Al3Sc (scandium trialuminide) (space group Pm-3m, No. 221), vacancy-assisted Ni migration, substitutional on the Al site, paired with V_Al | RPBE on r²SCAN geometries (remark: not checked against measurements) | E_b(solute–vacancy), with E_b > 0 for attraction: -0.10 eV